- a-InGaZnO4 cooled at a rate of 3 × 10¹² K/s, Ga atom (bonded to 4 O; 2.73 Å from the defect) at interstitial H (charge -1; as H on metal; nearest metals Zn at 1.8 Å, In at 2.0 Å, In at 2.4 Å, Ga at 2.7 Å and Ga at 2.7 Å): r2SCAN meta-GGA (remark: not checked against measurements; a learned potential made the glass; usually not the lowest form at this charge; without the cell's charged background, about 0.2 eV higher per unit of positive charge; with the core hole its sign may differ) Ga 1s binding energy shift without final-state effects, relative to the Ga average in the defect-free film -0.36 eV, initial-state ΔBE(Ga 1s) vs. the same atom without the defect -0.03 eV
- α-quartz silicon(IV) oxide, Cu interstitial adjacent to C incorporated on the O sublattice, charge +1, spin 1, about C1 symmetry, nucleus: Cu with 1 C at 1.90 Å and 3 O at 2.05 to 2.11 Å, part of the defect, 1.9 Å from the atom with the most spin: HSE06 hybrid DFT (remark: transition-metal guests' couplings missed their lab check; the ground state is unsure; the orbital term is left out, and may be large) ⁶³Cu anisotropic HFCC T with A∥ = A_iso + 2T 90.5 MHz